First-principles data

At the HSE06 on r2SCAN+rVV10 geometries level, an isolated slab with 6 metal-atom layers built from bulk ferroelectric Pca21 Hf0.5Zr0.5O2 in the (100) orientation (polar axis along c, alternating Hf and Zr planes, 2 NH3 adsorbed per 26 Å² surface cell on each side) (remark: not checked against measurements; sensitive to the arrangement of H) shows a vacuum level difference between the polar faces (positive minus negative) of -0.72 eV and a change in ionization potential relative to the bare film (from the bulk VBM, averaged over both surfaces) of -3.45 eV.
At the CCSD(T)//PBE0-D3(BJ) level, the gas-phase reaction [GaH2Br]2 → 2 GaH2Br (remark: not checked against measurements) shows a dissociation enthalpy ΔH at 298 K of 101.2 kJ/mol.
According to r2SCAN+rVV10 on rescaled r2SCAN geometries, interstitial chlorine diffusion in cubic molybdenum (Im-3m) (remark: not checked against measurements) has an activation barrier for 3D migration neglecting zero-point vibrational energy of 0.14 eV and an E_m for 3D diffusion (incl. r2SCAN ZPE) of 0.12 eV.
According to r2SCAN on r2SCAN+rVV10 geometries, the reaction Si-C + HF → Si-F + H-C of one molecule with one Si-C bond in hydrogenated amorphous SiCN with 21 atomic percent hydrogen (simulated as Si46N32C26H28) (one site selected for low TS energy, d(Si–C) = 2.03 Å, attacked Si with 2 N and 2 C neighbors, leaving C with 4 Si, ∠Si–C–Si = 112°, 121°, 131° from the attacked bond) (remark: not checked against measurements; the glass is a bond-switching model; this glass's gap and easiest reactions may be those of defects) has an energy of the pre-reaction complex relative to the gas-phase molecule and the bare glass of 0.05 eV.
According to r2SCAN+rVV10, layered hexagonal (held flat) AlN with In on 16.7% of the cation sites (stress-free, one quasi-random Al40In8N48 cell) (remark: not checked against measurements) has a lattice parameter a of 3.356 Å and a lattice constant c of 4.327 Å.
At the HISS level, N-decorated O vacancy near the interface of amorphous Al2O3 on amorphous InGaZnO4 (a-InGaZnO4 side of interface 1, d = 1.5 Å) (remark: one site in one model; a nearby site is lower; a lower state of another sort isn't counted; the same calculation in HSE06 missed its lab check) shows an ε(+3/+2) − E_VBM, a-InGaZnO4 of 2.22 eV.
At the HSE06 ΔSCF on r2SCAN geometries level, an In atom (with a share of the trapped electrons; neighbours O at 2.07, 2.15 and 2.42 Å; nearest metal Zn at 2.80 Å; 2.72 Å from the defect) at interstitial H (charge -1; as a hydroxyl; nearest metals Zn at 2.5 Å, Zn at 2.6 Å, In at 2.7 Å, In at 2.8 Å and Zn at 2.9 Å) in a-InGaZnO (In:Ga:Zn = 1:1:4) (remark: not checked against measurements; a learned potential made the glass; it may ionize in a larger cell; metals trap two of the electrons, and in HSE06 such forms are almost never as stable as charge +1; without the cell's charged background, about 0.2 eV higher per unit of positive charge) shows an indium 3d core-level binding energy minus its mean value in the film without defects of -0.56 eV.
At the r2SCAN meta-GGA level, the (010) 180° domain wall in orthorhombic Pca21 HfO2 (with the tetragonal pattern reversed and the polar layers in register, which is locally Pbca) (remark: not checked against measurements) shows an areal energy density of the domain wall of -27.4 mJ/m², a coherent wall-motion barrier per step with O passing through the cation plane of 245.9 mJ/m² and a polarization change across the domain wall, with oxygen crossing the cation plane of 138.7 μC cm⁻².
According to ωB97M-V//ωB97X-D3(BJ), gaseous OsO4 (name: osmium tetroxide) has a cation relaxation energy (E_relaxed − E_neutral geometry) of -0.30 eV and an anion energy change on optimisation from the neutral molecule's geometry of -0.32 eV.
According to r2SCAN meta-GGA, a complex of a carbon-on-silicon substitution and a carbon-on-silicon substitution in beta-trisilicon tetranitride (P6_3/m) (charge -4, C1 but nearly Cs symmetry, atom: the defect's C nearest to C, with 1 C and 2 N as neighbours) (remark: the structure may be metastable in r2SCAN; further local modes may be missing) has a largest eigenvalue of the on-site force-constant matrix (all other atoms held fixed) of 81.5 eV/Å², a self-force constant along the middle principal axis with the rest of the lattice frozen of 40.7 eV/Å² and a smallest eigenvalue of the on-site force-constant matrix with all other atoms held fixed of 10.7 eV/Å².
At the r2SCAN with semicore states level, an O atom (bonded to 2 In and 2 Zn at 1.94 to 2.27 Å) in amorphous In-Zn oxide (In:Zn = 2:1) (defect-free, quenched sample 1) (remark: such values missed their lab check; a learned potential made the glass) shows a ¹⁷O NMR quadrupolar coupling parameter C_Q of -0.83 MHz.
According to r2SCAN on r2SCAN+rVV10 geometries, a surface Al atom (bonded to 6 Ru and 2 Al, and to Nb of the adsorbate; 0.3 Å below the adsorbate-free surface's top heavy atom) beside intact adsorbed NbCl5 on bare (110) face of RuAl (adsorption density 1.00 nm⁻²) (remark: at best metastable, as a reacted form is lower) has a ground-state QTAIM charge of Al of 1.64 e and a final-state partial charge on Al from Bader analysis, including the charge of the core hole of 0.16 e.
According to RPBE ΔSCF on r2SCAN+rVV10 geometries, a Nb atom (bonded to 5 Cl, and to 3 Ru of the surface) of intact adsorbed NbCl5 on bare Ru(0001) (coverage 0.99 per nm²) (remark: not checked against measurements; less sure for a transition metal in a compound) has an E_B(Nb 3d5/2) + Φ(adsorbate-free surface) − E_B(Nb 3d5/2 of Nb bonded to 5 Cl in gas-phase NbCl5) of -5.17 eV.
According to DD-r2SCAN, a complex of the nitrogen interstitial and arsenic on a lattice site in diamond cubic elemental silicon (minimum-energy configuration at every charge state) (remark: the pair may not be bound) has a (2+/0) transition level above the valence band of 0.11 eV, a pressure coefficient of the energy separation from the VBM up to the (+2/0) level of 7 meV/GPa and a linear pressure coefficient of E_CBM − ε(+2/0) of -24 meV/GPa.
At the RPBE on rescaled r2SCAN geometries level, a suspended 1 nm diameter [001]-oriented nanowire of orthorhombic titanium disilicide (Fddd) (a < b < c setting, 48 atoms per wire unit cell, composition Ti16Si32) (remark: partly reconstructed from the ideal cut; functionals differ widely on its moments) shows a largest local magnetic moment on any atom of 0.32 μB, a minimum local magnetic moment (negative if antiparallel to the largest) of -0.01 μB and a sum of local magnetic moments per 48-atom cell of 1.55 μB.
According to ωB97M-V//ωB97X-D3(BJ), the gas-phase dissociative electron attachment e⁻ + Si2H5Cl → SiH3SiHCl + H⁻ (parent molecule: chlorodisilane) (remark: not checked against measurements) has a thermodynamic energy threshold E_thr at 0 K of 3.01 eV.
According to r2SCAN meta-GGA, interstitial In in Cu2O (Pn-3m) (in the lowest form on its migration path) (remark: a rival form or path lies close; not checked against measurements) has a lowest principal value of the defect elastic dipole, q = +1, Fermi energy at the valence-band maximum (expansion positive) of 16.2 eV, a second-largest principal value of the elastic dipole tensor P_ij at q = +1 with the Fermi level at the valence band edge (positive sign for expansion) of 17.5 eV and a largest elastic dipole eigenvalue at charge +1, Fermi energy at the valence-band maximum (positive if the lattice expands) of 19.4 eV.
At the PBEsol on rescaled r2SCAN geometries level, a free-standing 1.15 nm thick (111) film of Ta (Im-3m) (12 atomic layers) (remark: functionals differ widely on its moments) shows an electronic density of states at the Fermi energy, N(E_F) of 1.48 states/(eV atom).
According to DD-PBE0 on HSE06 geometries, a carbon vacancy defect in 3C-carborundum (3C polytype, charge +1, spin 1/2, about Cs symmetry, nucleus: Si with 4 C at 1.87 to 1.88 Å, 4.5 Å from the atom with the most spin, mean of 4 alike) (remark: the isotropic part lacks core polarization) has an A_iso(²⁹Si) of -10.2 MHz and an axial component b of the ²⁹Si hyperfine tensor (A∥ = a + 2b) of -0.53 MHz.
At the ωB97X-D3(BJ) level, gaseous TaF4(NHMe)⁻ (doublet, anion of: tetrafluoro(methylamido)tantalum) shows a ZPVE of 1.666 eV.
At the r2SCAN+rVV10 level, tetrakis(dimethylamido)hafnium adsorbed on a full inhibitor layer of butanethiol (bound by BuSH + OH* → C4H9S* + H2O; 5.2 per nm²), less one molecule per cell, on amorphous InGaZnO4 with 6.9 OH/nm² (1.16 nm² supercell) (remark: one patch of a glass that a learned potential made; the slab has a lower form) shows a shortest distance from the molecule's Hf to an inhibitor's H of 3.17 Å, a precursor Hf height relative to the top of the undisturbed layer (highest heavy atom) of 1.6 Å and a net Bader charge of the adsorbed molecule of 0.02 e.
At the GGA-PBEsol level, the band of the O-H stretch of weakly hydrogen-bonded OH bonded to Si (2 modes per cell) at the reacting site after the step O-H* + O-MoCl4* → (O)2MoCl3* + HCl (earlier: MoCl5 binds at O-H and loses Cl as HCl) on amorphous SiO2 with 4.1 OH per nm² (1.5 nm² cell) (remark: not checked against measurements; one small patch, and a learned potential made the glass; the product may have lower forms) shows an I_IR per cell (E ⊥ surface) of 200 km/mol.
According to transition-state theory on r2SCAN+rVV10, the reaction OH* + aniline → NHPh* + H2O on m-ZrO2(-111) hydroxylated with 4.5 bridging OH nm⁻² (1.33 nm² slab cell, gas phase at 10 Pa) (remark: this method missed its lab check on sticking probabilities; includes a rearrangement of the surface) has a log10(r_net / s⁻¹) per site at 150 °C, competing reactions neglected of -1.8, a log10(r_net / s⁻¹) per site at 250 °C, competing reactions neglected of 1.6, a log10(r_net / s⁻¹) per site at 350 °C, competing reactions neglected of 2.7 and a log10(r_net / s⁻¹) per site at 450 °C, competing reactions neglected of 2.8.
According to PBEsol + non-self-consistent spin-orbit coupling on rescaled r2SCAN geometries, a substrate-free layer, 1.95 nm thick, parallel to the (001) plane of tetragonal moly disilicide (I4/mmm) (15-atomic-layer slab, Si-terminated on both sides, unrelaxed spacing of 1.29 Å to the subsurface Mo layer) has an electronic density of states at the Fermi energy, N(E_F) of 0.153 states/(eV atom).